## hexagonal RbAlPH (#186), biaxially strained by +1.5% in the (0001) plane
DFT-PBEsol results
remark: without LO-TO splitting
ω_max(Γ): 1654 cm-1